DFT results

Calculations on O interstitial near the Si(001) interface with HfO$_2$ (0.6 Å into the Si from interface 2, the lower (001) face of Si against HfO2, bonded to 2 Si at charge +2, bonded to 2 Si at charge 0) with HSE06 hybrid DFT (remark: one site in one model; this method missed its lab check) yield a thermodynamic transition level ε(+2/0) relative to the Si valence band maximum of 0.37 eV, an E$_C$ − E$_t$ (+2/0, Si) of 0.75 eV, a thermodynamic transition level ε(+2/0) relative to the valence band maximum of amorphous HfO$_2$ of 3.24 eV and an E$_{CBM}$(a-HfO$_2$) − ε(+2/0) of 2.32 eV.

Calculations on an oxygen-site vacancy (V$_{\mathrm{O}}$) in theta-Al$_2$O$_3$ [C2/m] (on the O site with 3 Al neighbours at a mean 1.79 Å, net spin 0 μB at charge 0 and 1 μB at charge -1) with r2SCAN meta-GGA (remark: one charge would lose its carrier to a band; such energies were too low in their lab check) yield an E$_{opt}$ (vertical), electron photoionization to the conduction band from charge -1 of 1.15 eV and a vertical emission energy for recombination of a valence band hole with the defect in charge state -1 of 4.42 eV.

With LDA on r2SCAN+rVV10 geometries, we obtain for a slab model of the orthorhombic Pca21 HfO$_2$ (111) surface (free-standing, 6 cation layers) (polar axis c, with 1 × (OH⁻ added on the positive face and H⁺ added on the negative face), doped with 2 N for O and 1 O vacancy per 45 Å² cell, dopants in the outermost cation layer at the polarization's positive face) (remark: the same calculation in r2SCAN+rVV10 missed its lab check; includes a lasting rearrangement of the host; the doped film is only metastable with the dopants in the middle) a segregation energy E$_{seg}$ relative to the slab center (negative = favorable) of -0.982 eV per N.

With LDA on r2SCAN+rVV10 geometries, we obtain for Gd-for-Al substitution at the (10$\bar{1}$0) 180° domain wall of wurtzite-structure AlN (the zigzag inversion boundary IDB*, charge 0, one defect per 185 Å² of wall, wall moving held flat) (remark: not checked against measurements) an activation energy of the single wall step that crosses the defect, taken in the easier direction of 5.708 eV, an energy barrier for the domain wall to step through the defect in the harder direction of 5.861 eV, an overall barrier to wall passage through the defect, lower-barrier direction of 5.846 eV, an overall energy barrier for the domain wall to pass the defect, harder direction of 5.861 eV and a clean-wall barrier for an equal wall area of 5.791 eV.

With TASK on r2SCAN geometries, we obtain for MgZnO2 (Pmc21) with Hf on 3.12% of the Mg sites (6.6×10²⁰ cm⁻³) (ordered alloy, periodic array of neutral dopants, at the undoped r2SCAN lattice, no spin-orbit coupling) (remark: not checked against measurements) an electron–dopant scattering potential (rms matrix element × cell volume) for states 0.56 Å⁻¹ apart and 0.78 eV from the band edge of 130 eV Å³.

Calculations on the gas-phase dissociative ionization e⁻ + TiCl3(dmae) → TiCl2(dmae) + Cl⁺ + 2 e⁻ (dmae: 2-dimethylaminoethoxo) with ωB97M-V//ωB97X-D3(BJ) (remark: not checked against measurements) yield a minimum energy thermochemically required for the reaction at 0 K of 16.28 eV.

With ωB97M-V/SMD//B3LYP-D4, we obtain for the third transition state in the aqueous cleavage of the Si-C bond of Si(OH)F2-CH3 (a cluster model of a low-k organosilicate) by F⁻ with NH4⁺ (3 further explicit waters, etchant at 1 mol/L, its parts already together, associative path; at this point: 2 H transfers) a Wiberg bond order between the central Si and the leaving C of 0.70, an IAO atomic charge at the Si centre of 1.82 e and a charge of the departing C atom in the intrinsic atomic orbital basis of -0.92 e.

With ωB97X-D3(BJ), we obtain for gaseous Mn(OH)(hfac) (name: (hexafluoroacetylacetonato)(hydroxo)manganese) a Hirshfeld charge on Mn of 0.57 e, a Hirshfeld charge of the hydroxo ligand of -0.29 e, a Hirshfeld partial charge on the hexafluoroacetylacetonate ligand of -0.28 e, a Hirshfeld spin density on Mn of 4.68, a Hirshfeld spin density on the hydroxide ligand of 0.15 and a Hirshfeld spin population on the hexafluoroacetylacetonato ligand of 0.17.

Calculations on the etch step (*N)SiF3 + H(g) → *N• + SiHF3(g) (H• breaking the last Si-N back bond, from the Si side; once the site has reacted with 2 HF) on β-Si$_3$N$_4$(0001) (F: 6.0 nm⁻², NH: 6.0 nm⁻²) (1.50 nm² cell) with r2SCAN+rVV10 (remark: one edge is a state of the slab's back) yield a slab HOMO energy vs. vacuum before the reaction step of -6.38 eV, a lowest unoccupied orbital energy of the initial slab on the absolute vacuum scale of -1.76 eV and a highest occupied energy level of the slab relative to vacuum after the reaction step and removal of any gaseous product of -6.18 eV.

With r2SCAN+rVV10, we obtain for a lone P ad-atom on Fe(100) (remark: this method missed its lab check on barriers) an activation energy for adatom hopping along the easiest direction of 1.602 eV.

With HISS, we obtain for an oxygen-site vacancy adjacent to a magnesium dopant on a silicon site (V$_{\mathrm{O}}$–Mg$_{\mathrm{Si}}$) in α-quartz SiO$_2$ (net spin 0 μB at charge 0 and 1 μB at charge -1, in a metastable form at charge -1) (remark: such values missed their lab check) a lattice relaxation energy in charge state 0, starting from the relaxed structure of charge state -1 of 3.12 eV.

Calculations on the band of the O-H stretch of hydrogen-bonded OH bonded to In and Zn (one mode per cell) at the reacting site before the step O-H* + O-SiH2(NHtBu)* → (O)2SiH2* + tBuNH2 (earlier: SiH2(NHtBu)2 binds at O-H and loses NHtBu as tBuNH2) on amorphous InGaZnO$_4$ with 6.9 OH/nm² (1.2 nm² cell) with r2SCAN+rVV10 (remark: not checked against measurements; one small patch, and a learned potential made the glass) yield an infrared intensity per cell for polarization perpendicular to the surface of 5.4 km/mol.

Calculations on osmium diffusion by exchange with a vacancy in Rh [Fm$\bar{3}$m] (on Rh's site, paired with a vacancy of Rh) with r2SCAN meta-GGA (remark: this method missed its lab check on differences between solutes) yield an intrinsic diffusion activation energy (equilibrium vacancies) of 4.41 eV and a diffusion activation energy at constant vacancy concentration of 2.56 eV.

Calculations on one CO molecule in amorphous GeS$_2$ network (at one cell's bottleneck, centred 2.21 Å from the nearest atom of the undisturbed glass, closest contact C to S 2.79 Å) with r2SCAN on r2SCAN+rVV10 geometries (remark: not checked against measurements; a learned potential made the glass) yield an E$_a$ for permeation (highest transition state on the easiest route through the glass vs. the free gas) of 0.77 eV and a migration energy E$_m$ (deepest site to the peak of the lowest-barrier path across the glass) of 0.85 eV.

Calculations on migration of the magnesium interstitial in Ti$_5$Si$_3$ [P6$_3$/mcm] with r2SCAN meta-GGA yield a Mg magnetic moment in the lowest-energy configuration of 0 Bohr magnetons, a relaxation volume in the lowest-energy state of 17.5 Å^3, a shortest Mg-Ti distance in the lowest-energy state of 2.55 Å and a shortest Mg-Si distance in the lowest-energy state of 3.13 Å.

Calculations on an O atom (bonded to 1 In and 2 Ga; 3.64 Å from the defect) at interstitial H (charge +1; as a hydroxyl; nearest metals Ga at 2.4 Å, In at 2.6 Å, In at 2.7 Å, In at 3.0 Å and Ga at 3.1 Å) in In-Ga-O in the amorphous phase (In:Ga at. ratio 1:2) with LAK on r2SCAN geometries (remark: such values missed their lab check; a learned potential made the glass) yield a ¹⁷O NMR quadrupolar coupling parameter C_Q of 4.54 MHz.

With HSE06 hybrid DFT, we obtain for a palladium dopant on a zinc site (Pd$_{\mathrm{Zn}}$) in ZnO (charge +1, spin 3/2, about C3v symmetry, nucleus: Pd with 4 O at 2.03 to 2.06 Å, part of the defect and with the most spin) a ∫(ρ↑ − ρ↓) dV over the atom's Voronoi cell of 1.694 electrons, an integrated s spin density inside the atomic PAW sphere of -0.008 electrons, a site-projected net spin of p character (PAW sphere) of 0.034 electrons, a N$_d$↑ − N$_d$↓ in the atom's PAW sphere of 1.562 electrons and a f-orbital spin population in the atom's PAW sphere of 0.002 electrons.

With optB88-vdW//rev-vdW-DF2, we obtain for the elementary step CH$_3$OH* → CH$_3$* + OH* on Mo(321) at an Br precoverage of 6.3 nm⁻² (1.11 nm² cell) (remark: the same calculation in rev-vdW-DF2 missed its lab check on clean surfaces' barriers; a structure isn't fully relaxed; the layer rearranges into a higher form than its reference, and a lower one may exist; a lower path, on which other bonds change too, may exist; any barrier to entering the layer is left out) an E$_a$,app (from the gas-phase reactant) of 0.17 eV.

With rev-vdW-DF2, we obtain for an ordered monolayer of the thiol C11H24OS (R-SH → RS* + H*, R = 11-hydroxyundecyl, H* on a surface anion) on bare monoclinic ZrO2(-111) (2.25 molecules per nm², 1 per cell) (remark: this kind of calculation missed its lab check) a monolayer thickness d between the uppermost atoms of the uncoated substrate and of the molecules, neglecting H of 7.0 Å.

With harmonic transition-state theory on rev-vdW-DF2, we obtain for the reaction H2* + Cl* → HCl* + H* on Al-terminated γ-TiAl(110) precovered with 11.0 Cl per nm² (1.37 nm² cell) (remark: this method missed its lab check on clean surfaces' barriers; the surface itself rearranges; the layer rearranges into a lower form than its reference; the layer has a lower arrangement that the search missed; the barrier may be too high, as the path starts above the reactants' lowest state; may include a further rebuilding of the surface; the layer is metastable) a log10 of the forward rate coefficient in s⁻¹ per surface site at 200 °C, for unit coverages of the reactants of -21.5, a log10 of the forward rate coefficient in s⁻¹ per surface site at 300 °C, for unit coverages of the reactants of -16.1 and a log10 of the forward rate coefficient in s⁻¹ per surface site at 400 °C, for unit coverages of the reactants of -12.3.

Calculations on polar orthorhombic (Pca21) HfO2 with Sc on 6.25% of the cation sites and W on 3.12% of the cation sites (stress-free, one quasi-random Hf29Sc2WO64 cell, uniform polarization reversal with oxygen crossing the cation planes, through Pbcm) with r2SCAN+rVV10 yield a cell volume per cation at the saddle point of 32.20 Å^3 and a theoretical bandgap energy (at the transition state) of 2.9 eV.

Calculations on an F atom (bonded to W, and to Ta of the surface; F-W 2.10 Å, F-surface Ta 2.13 Å; one of 4 alike) of intact adsorbed WF6 on clean (100) facet of the cubic polymorph of TaN (distorted structure) (coverage 0.65 per nm²) with r2SCAN ΔSCF on r2SCAN+rVV10 geometries (remark: its lab check passed, but had no case like this; the thin slab distorts; the surface is metastable, as it has a lower form; a lower magnetic state wasn't used; the slab is probably too thin, so it may be 0.4 eV off; a bond of the surface opens) yield a F 1s binding energy (referenced to the Fermi level, calibrated to one measured line) of 685.31 eV.

Calculations on the reaction O(surface) + H2S(g) → S(surface) + H2O(g) on initially bare α-MoO3(010), after replacing 3.1 O per nm² by S (1.29 nm² cell) with r2SCAN+rVV10 (remark: not checked against measurements; the slab may be too thin) yield a mean reaction energy between zero coverage and this coverage of -0.13 eV and an incremental reaction energy, averaged from 1.5 per nm² up to this coverage of -0.13 eV.

With HISS, we obtain for a native aluminum interstitial (Al$_{\mathrm{i}}$) in AlN (net spin 1 μB at charge +2 and 0 μB at charge +1) (remark: one charge is never the lowest (negative U); this method missed its lab check) a (2+/+) charge transition level above the VBM of 4.04 eV and a (2+/+) charge transition level below the CBM of 2.58 eV.

Calculations on Ruddlesden-Popper Sr$_5$Ti$_4$O$_{13}$ with 2 Sr replaced by La and 2 Ti replaced by Al per 2 formula units (lowest arrangement found, stress-free, space group P-1, the ideal Ruddlesden-Popper cell's axes a ≤ b) with DFT (PBEsol) (remark: the same calculation in PBEsol on the r2SCAN+rVV10 structure missed its lab check; its symmetry isn't settled) yield an optical relative permittivity parallel to a of 5.39, an electronic dielectric constant ε$_∞$ along b of 5.39 and an optical dielectric constant along the c axis of 5.20.

Calculations on a zinc dopant on a gallium site adjacent to a beryllium dopant on a gallium site (Zn$_{\mathrm{Ga}}$–Be$_{\mathrm{Ga}}$) in monoclinic Ga$_2$O$_3$ (in its lowest form at each charge) with r2SCAN meta-GGA (remark: the pair may not be bound; its two charges lie on unlike sites or axes; not checked against measurements) yield a (-/2-) charge transition level above the VBM of 1.00 eV, a ∂(ε(-1/-2) − E$_{VBM}$)/∂P of 9 meV/GPa and a pressure coefficient of the energy separation from the (-1/-2) level up to the CBM of 36 meV/GPa.

Calculations on an In atom (bonded to 5 O; to 6 O without the defect; 2.64 Å from the defect) at an O vacancy (charge +2; the missing O was bonded to 3 In; nearest metals In at 2.5 Å, In at 2.6 Å, In at 2.6 Å, In at 3.4 Å and In at 3.4 Å) in In-Zn-O in the amorphous phase (In:Zn at. ratio 5:1) with LAK on r2SCAN geometries (remark: such values missed their lab check, which had only other elements; a learned potential made the glass) yield a nuclear quadrupole interaction constant C_Q(¹¹⁵In) of -244 MHz.

Calculations on Ir impurity in ZrN [Fm$\bar{3}$m] (rich limits set by the pure elements or spontaneous vacancies, ignoring other compounds) with optB86b-vdW on r2SCAN geometries (remark: not checked against measurements) yield a Q$_{int}$ (equilibrium, Zr-rich, from the most stable site) of 6.80 eV and a Q$_{int}$ (equilibrium, N-rich, from the most stable site) of 7.14 eV.

With LAK on r2SCAN geometries, we obtain for an O atom (bonded to 2 In and 2 Zn; 3.19 Å from the defect) at interstitial H (charge +1; as a hydroxyl; nearest metals Zn at 2.5 Å, In at 2.5 Å, Ga at 2.7 Å, In at 2.7 Å and In at 2.9 Å) in amorphous In-Ga-Zn oxide (In:Ga:Zn = 2:1:1) (remark: such values missed their lab check; a learned potential made the glass; includes a lasting rearrangement of the glass) a ¹⁷O NMR quadrupolar coupling parameter C_Q of 2.15 MHz.

Calculations on the breaking of the Si-O bond in a cluster model of SiO$_2$, Si(OSiH$_3$)(OH)$_2$-OSiH$_3$, on reaction with F⁻ in the aqueous phase (1 further explicit water, etchant at 1 mol/L, associative path) with PBE0-D3(BJ)/SMD//B3LYP-D4 (remark: this method missed its lab check; with so few waters the barrier may be far off) yield an activation free energy at 25 °C (largest rise from the reactants or any earlier minimum) of 52.8 kJ/mol and a log10 of the Eyring rate constant per bond (s⁻¹) at 25 °C and 1 M etchant of 3.5.

With PBEsol on HSE06 geometries, we obtain for a rhodium dopant on an indium site (Rh$_{\mathrm{In}}$) in cubic In$_2$O$_3$ (charge +2, spin 1, on the In site with 6 O at a mean 2.18 Å, about Ci symmetry, nucleus: In with 6 O at 2.10 to 2.27 Å, 3.87 Å from the atom with the most spin, mean of 2 alike) a quadrupolar coupling constant C$_Q$ of ¹¹⁵In of -148 MHz and a ∫(ρ↑ − ρ↓) dV over the atom's Voronoi cell of 0.002 electrons.

With HSE06 hybrid DFT, we obtain for a Si vacancy near the interface of SiO2 on relaxed Si0.5Ge0.5(001) (8.9 Å into the Si0.5Ge0.5 from interface 2, at a site bonded to 2 Ge + 2 Si) (remark: one site in one model; shallow levels aren't counted) a stable defect charge at E$_F$ − E$_V$ = 0, with E$_V$ that of Si$_{0.5}$Ge$_{0.5}$ of 0.00 e and a q(E$_F$ = E$_{CBM}$), Si$_{0.5}$Ge$_{0.5}$ of -2 e.